Calculated properties

## CaYCuS₃ (Cmcm)
HSE06 results
calculated energy band gap: 2.23 eV

## Pb2FeOsO6 (R3)
r²SCAN+rVV10 results
net spin moment: 0.20 μB per atom

## double perovskite Sr₂NiOsO₆ (I4/m)
r2SCAN results
ρ_calc: 7.16 g/cm3
energy relative to the most stable decomposition products: -21 meV/atom
cohesive energy: 5.42 eV/atom
total density of states (TDOS) at EF: 0.46 per eV per atom

## K₂MnIO₆ (I4/mmm)
HSE06 results
calculated energy band gap: 1.21 eV